[PBE+U] RbMnW2O8 (space group C2/c): enthalpy of formation = -2.13 eV per atom
[LAK] L12 Ni3Fe (remark: doubtful): mean Fermi velocity ⟨vF⟩ = 4.037 10⁵ m/s
[r²SCAN+rVV10] Ga6PAs2Sb3 (space group Pm), under uniaxial strain of +1.5% in the [001] direction: calculated band-gap energy = 0.31 eV
[PBE] gamma′-Fe4C, ↑↓↑↓ spin stacking of (111) planes: D_calc = 7.223 g cm⁻³, average nearest-neighbor distance = 2.042 Å
[PBEsol] SmMn2Si2 (space group I4/mmm), ε_biax = -2% in the (001) plane: DOS within ~0.2 eV of EF = 1.980 states/eV per atom, spin polarisation near the Fermi level = 69.55 %, largest on-site spin moment = 5.344 μB, energy relative to the unstrained structure = 6.274 meV per atom, average of the two in-plane principal stresses (tension taken as positive) = -3.592 GPa
[PBE] GeSi2 (space group I-4m2), uniaxial [001] strain of +2%, laterally clamped: hole effective mass (harmonic mean over directions) = 0.157 m0
[PBE] NaAuSe (space group Cmme), in the unit cell of InAuSe: calculated minimum vertical band gap = 0.949 eV
[PBEsol] rutile-type tungsten dioxide, ε_biax = +1.2% in the (001) plane: a-axis length = 5.026 Å, c-axis lattice parameter = 2.658 Å, D_calc = 10.68 g cm⁻³, average nearest-neighbor distance = 1.989 Å, minimum distance from O to its nearest neighbors = 1.989 Å, maximum distance from O to its first-shell neighbors = 2.054 Å [experiment: unstrained WO2 (P21/c): density 11.05 g/cm³]
[vdW-DF-C09] molybdenum diarsenide (space group I4/mmm): enthalpy of formation = 0.03 eV per atom
[PET-MAD-S 1.6 (machine-learned potential)] ordered In0.5Ga0.25Al0.25Sb (space group P3m1), ε_biax = -2.4% in the (0001) plane (remark: without LO-TO splitting): highest Γ-point phonon frequency = 320 cm-1
[PBE] Ba2MnPAs (space group Cmc21): total magnetic moment per atom = 0.00 μ_B/atom
[r2SCAN] ordered Sn1.5Ge1.5As4 (space group R3): mean atomic volume = 25.4 Å³/atom
[PBEsol] KSnP (space group P63mc): incompressibility = 31 GPa
[PBEsol] ordered Hf0.5Zr0.5C (space group R-3m): mean atomic volume = 12.5 Å³/atom
[LDA] TaMoS3Se (space group P3m1): calculated band-gap energy = 0.00 eV
[LDA] AlB3N4 (space group Pmm2), at 4 GPa: calculated band-gap energy = 1.77 eV